Simulation summary

half-Heusler BiCuMg was studied in r2SCAN, where its formation enthalpy equals -0.2 eV/atom.

Within r²SCAN+rVV10, Li3SmCl6 (R3) is found to have a bulk modulus of 30 GPa.

a (0001)-oriented Ta$_{2}$CAs surface (P6$_{3}$/mmc, hexagonal) was studied in RPBE, where its hydrogen adsorption energy calculated with the RPBE functional equals -0.83 eV.

Within the study of adsorption in HSE06 (starting from r²SCAN's structures), a (001)-oriented Ti$_{3}$SiN surface (P4/mmm, tetragonal) is found to have an E$_{ads}$(H) from HSE06 of -0.69 eV.

A cobalt interstitial in Ga$_{5}$La$_{3}$O$_{12}$ (Ia-3d, cubic) was studied in r²SCAN, against HSE06's band edges, where its donor level below the CBM equals 1.17 eV, its acceptor ionization energy ΔE$_{A}$ from the valence band edge equals 4.64 eV and its deepest defect level measured from the nearest band edge equals 1.74 eV.

Within r2SCAN, ordered KTe$_{0.5}$S$_{1.5}$ (P2$_{1}$/c, monoclinic) is found to have a formation enthalpy of -0.9 eV/atom.

CdGeTeO$_{6}$ (P312, trigonal) was studied in r²SCAN+U, scaled to measurement, where its photoluminescence (PL) emission energy of divalent manganese from r2SCAN with a Hubbard U correction equals 2.31 eV.

Within r²SCAN+rVV10, BaSb$_{2}$ (P2$_{1}$/m, monoclinic) is found to have a mean E$_{vac}$ for a set of vacancies of 0.71 eV.